Simulation summary

compound & space group & method & remark & result \\
\hline
Ba2Mn2Sb2O & #194 & r2SCAN+rVV10 & - & hole mass in the heaviest direction 5.32 mₑ; holes' distance to the next band at their edge 0.09 eV; electrons' least distance to the next band, among the states near their edge 0.00 eV; holes' least distance to the next band, among the states near their edge 0.00 eV; distance from the electrons' edge to the other spin's 0.00 eV; distance from the holes' edge to the other spin's 0.00 eV \\
CrOBr & #59 & r2SCAN+rVV10 & - & hole mass in the heaviest direction 3.34 mₑ; holes' distance to the next band at their edge 0.60 eV; electrons' least distance to the next band, among the states near their edge 0.19 eV; holes' least distance to the next band, among the states near their edge 0.38 eV \\
Ga2AsS2 & #164 & r2SCAN+rVV10 & - & hole mass in the heaviest direction 3.10 mₑ; holes' distance to the next band at their edge 0.35 eV; electrons' least distance to the next band, among the states near their edge 0.10 eV; holes' least distance to the next band, among the states near their edge 0.25 eV; mean hole mass within the layers 3.10 mₑ \\
BaPbSi2O6 & #63 & DFT-r2SCAN & - & hole mass in the heaviest direction 35.71 mₑ; holes' distance to the next band at their edge 0.17 eV; electrons' least distance to the next band, among the states near their edge 0.29 eV; holes' least distance to the next band, among the states near their edge 0.00 eV; distance from the electrons' edge to the other spin's 0.00 eV; distance from the holes' edge to the other spin's 0.00 eV \\
TlCu3O2 & #164 & DFT-r2SCAN & - & hole mass in the heaviest direction 4.195 mₑ; holes' distance to the next band at their edge 0.00 eV \\
Rb2BiF5 & P4mm & DFT-r2SCAN & - & hole mass in the heaviest direction 9.87 mₑ; holes' distance to the next band at their edge 1.98 eV; electrons' least distance to the next band, among the states near their edge 0.75 eV; holes' least distance to the next band, among the states near their edge 1.78 eV; mean mass of the heavier carrier 2.17 mₑ; ratio of the heavier carrier's mean mass to the lighter one's 2.77 \\
Ca2Mn4As3P & P4mm & r2SCAN+rVV10 & - & hole mass in the heaviest direction 2.09 mₑ; holes' distance to the next band at their edge 0.38 eV; electrons' least distance to the next band, among the states near their edge 0.04 eV; holes' least distance to the next band, among the states near their edge 0.21 eV; distance from the electrons' edge to the other spin's 0.00 eV; distance from the holes' edge to the other spin's 0.00 eV \\
Ac4O5Te & #164 & a calculation of effective masses (r2SCAN on HSE06's structure, without spin-orbit coupling) & or more & hole mass in the heaviest direction 50 mₑ \\
ordered Ge0.5Si0.5 & #186 & DFT-r2SCAN & - & hole mass in the heaviest direction 0.56 mₑ; density-of-states mass of the holes 0.67 mₑ; holes' distance to the next band at their edge 0.00 eV; holes' least distance to the next band, among the states near their edge 0.00 eV; complexity factor of the electrons 13.7 \\
dolomite-type MgSn(BO3)2 & - & DFT-r2SCAN & - & hole mass in the heaviest direction 12.06 mₑ; holes' distance to the next band at their edge 0.19 eV; least vertical distance from the electrons' band to the next, near its edge 2.70 eV; holes' least distance to the next band, among the states near their edge 0.00 eV \\
SrMg4Sb2Te2 & #166 & r2SCAN+rVV10 & - & hole mass in the heaviest direction 2.14 mₑ; density-of-states mass of the holes 2.25 mₑ; holes' distance to the next band at their edge 0.00 eV; holes' least distance to the next band, among the states near their edge 0.00 eV \\
Tl3BS3 & #11 & DFT-r2SCAN & - & hole mass in the heaviest direction 2.26 mₑ; holes' distance to the next band at their edge 0.58 eV; electrons' least distance to the next band, among the states near their edge 0.25 eV; holes' least distance to the next band, among the states near their edge 0.35 eV; mean mass of the heavier carrier 0.65 mₑ \\
Tl2PtHfS4 & I4/mcm & DFT-PBE & - & hole mass in the heaviest direction 1.34 mₑ; density-of-states mass of the holes 1.52 mₑ; holes' distance to the next band at their edge 0.57 eV; holes' least distance to the next band, among the states near their edge 0.17 eV; contrast between the electrons' and the holes' directions 2.9; mean mass of the heavier carrier 0.91 mₑ \\
orthorhombic MgSiN2 & #33 & DFT-r2SCAN & - & hole mass in the heaviest direction 3.16 mₑ; holes' distance to the next band at their edge 0.00 eV; electrons' least distance to the next band, among the states near their edge 1.08 eV; holes' least distance to the next band, among the states near their edge 0.00 eV; distance from the electrons' edge to the other spin's 0.00 eV; distance from the holes' edge to the other spin's 0.00 eV \\
SrCu2SiSe4 & #23 & DFT-PBE & - & hole mass in the heaviest direction 0.75 mₑ; density-of-states mass of the holes 0.44 mₑ; holes' distance to the next band at their edge 1.37 eV; holes' least distance to the next band, among the states near their edge 1.26 eV \\
CuSe2Br & #14 & r2SCAN+rVV10 & - & hole mass in the heaviest direction 7.18 mₑ; holes' distance to the next band at their edge 0.09 eV; electrons' least distance to the next band, among the states near their edge 0.02 eV; holes' least distance to the next band, among the states near their edge 0.00 eV; hole mass in the lightest direction within the layers 0.92 mₑ; ratio of the heaviest to the lightest hole mass within the layers 1.7 \\
ZrSnO4 & #13 & r2SCAN+rVV10 & - & hole mass in the heaviest direction 3.87 mₑ; holes' distance to the next band at their edge 0.22 eV; electrons' least distance to the next band, among the states near their edge 0.32 eV; holes' least distance to the next band, among the states near their edge 0.00 eV \\
BiCl & #12 & r2SCAN+rVV10 & - & hole mass in the heaviest direction 1.04 mₑ; holes' distance to the next band at their edge 0.27 eV; electrons' least distance to the next band, among the states near their edge 0.25 eV; holes' least distance to the next band, among the states near their edge 0.17 eV; mean mass of the heavier carrier 0.44 mₑ; contrast between the electrons' and the holes' directions 9.9 \\
CaGa2Ge2O8 & P21/c & DFT-r2SCAN & - & hole mass in the heaviest direction 18.37 mₑ; holes' distance to the next band at their edge 0.08 eV; electrons' least distance to the next band, among the states near their edge 1.77 eV; holes' least distance to the next band, among the states near their edge 0.00 eV; distance from the electrons' edge to the other spin's 0.00 eV; distance from the holes' edge to the other spin's 0.00 eV \\
HfOS & #198 & DFT-r2SCAN & - & hole mass in the heaviest direction 1.28 mₑ; holes' distance to the next band at their edge 0.00 eV; electrons' least distance to the next band, among the states near their edge 0.00 eV; holes' least distance to the next band, among the states near their edge 0.00 eV \\
ordered Ba2CdSb0.5As1.5 & #8 & r2SCAN+rVV10 & - & hole mass in the heaviest direction 1.28 mₑ; holes' distance to the next band at their edge 0.13 eV; electrons' least distance to the next band, among the states near their edge 0.62 eV; holes' least distance to the next band, among the states near their edge 0.06 eV; mean mass of the heavier carrier 0.40 mₑ; contrast between the electrons' and the holes' directions 7.9 \\
MgCd2P2 & #164 & DFT-r2SCAN & - & hole mass in the heaviest direction 0.98 mₑ; holes' distance to the next band at their edge 0.16 eV; electrons' least distance to the next band, among the states near their edge 1.36 eV; holes' least distance to the next band, among the states near their edge 0.00 eV; distance from the electrons' edge to the other spin's 0.00 eV; distance from the holes' edge to the other spin's 0.00 eV \\
CdInAlTe4 & #82 & r2SCAN+rVV10 & - & hole mass in the heaviest direction 0.67 mₑ; holes' distance to the next band at their edge 0.00 eV; electrons' least distance to the next band, among the states near their edge 0.37 eV; holes' least distance to the next band, among the states near their edge 0.00 eV; distance from the electrons' edge to the other spin's 0.00 eV; distance from the holes' edge to the other spin's 0.00 eV \\
Cs2AgSbI6 & #87 & r2SCAN+rVV10 & - & hole mass in the heaviest direction 1.66 mₑ; holes' distance to the next band at their edge 0.92 eV; electrons' least distance to the next band, among the states near their edge 1.95 eV; holes' least distance to the next band, among the states near their edge 0.82 eV; greatest mass of either carrier in any direction 1.66 mₑ; greater of the two carriers' density-of-states masses 0.77 mₑ \\
BaCdGeS4 & I-4 & DFT-r2SCAN & - & hole mass in the heaviest direction 1.22 mₑ; holes' distance to the next band at their edge 0.67 eV; least vertical distance from the electrons' band to the next, near its edge 1.57 eV; holes' least distance to the next band, among the states near their edge 0.61 eV \\
ZnTiN2 & #122 & DFT-r2SCAN & - & hole mass in the heaviest direction 1.39 mₑ; holes' distance to the next band at their edge 0.69 eV; electrons' least distance to the next band, among the states near their edge 1.29 eV; holes' least distance to the next band, among the states near their edge 0.44 eV; mean mass of the heavier carrier 1.10 mₑ; ratio of the heavier carrier's mean mass to the lighter one's 1.47 \\
CaLu2H4O2 & Imm2 & DFT-r2SCAN & - & hole mass in the heaviest direction 1.01 mₑ; holes' distance to the next band at their edge 1.59 eV; electrons' least distance to the next band, among the states near their edge 0.83 eV; holes' least distance to the next band, among the states near their edge 1.42 eV \\
Cr2GeSe4 & #12 & r2SCAN+rVV10 & - & hole mass in the heaviest direction 0.88 mₑ; holes' distance to the next band at their edge 1.02 eV; electrons' least distance to the next band, among the states near their edge 0.33 eV; holes' least distance to the next band, among the states near their edge 0.53 eV \\
Cs2SrV2O7 & #166 & DFT-r2SCAN & - & hole mass in the heaviest direction 30.45 mₑ; holes' distance to the next band at their edge 0.19 eV; electrons' least distance to the next band, among the states near their edge 0.00 eV; holes' least distance to the next band, among the states near their edge 0.01 eV \\
CdSnI4 & #51 & DFT-r2SCAN & - & hole mass in the heaviest direction 1.05 mₑ; holes' distance to the next band at their edge 0.50 eV; electrons' least distance to the next band, among the states near their edge 0.32 eV; holes' least distance to the next band, among the states near their edge 0.39 eV; mean electron mass within the layers in r2SCAN 0.18 mₑ \\
HgSn2S5 & #11 & r2SCAN+rVV10 & or more & hole mass in the heaviest direction 50 mₑ \\
CdI2 & #51 & DFT-r2SCAN & - & hole mass in the heaviest direction 2.28 mₑ; holes' distance to the next band at their edge 0.19 eV; electrons' least distance to the next band, among the states near their edge 0.27 eV; holes' least distance to the next band, among the states near their edge 0.00 eV; mean electron mass within the layers in r2SCAN 0.48 mₑ \\